| Formula | System | Functional | Remark | Result |
|---|---|---|---|---|
| the gas-phase dissociative ionization e⁻ + SiEt(NMe2) → SiEt + NMe2⁺ (rearranged) + 2 e⁻ | - | ωB97M-V//ωB97X-D3(BJ) | not checked against measurements | Eth (thermochemical, 0 K) 9.79 eV |
| amorphous oxide with a metal composition of In:Ga:Zn = 3:2:1 | In atom (neighbours O at 2.08, 2.13, 2.22, 2.26, 2.27 and 2.58 Å; nearest metal In at 3.17 Å; 2.59 Å from the defect) at interstitial H (charge +1; as a hydroxyl; nearest metals Ga at 2.4 Å, Zn at 2.4 Å, Zn at 2.6 Å, In at 2.6 Å and In at 2.7 Å) | r2SCAN | such values missed their lab check, which had only other elements; a learned potential made the glass | ¹¹⁵In NMR quadrupolar coupling parameter C_Q -230 MHz; quadrupole asymmetry parameter η 0.88 |